Calculated properties

CdSnBr4 (space group C2/m) | HSE06@PBE | calculated E_gap: 3.02 eV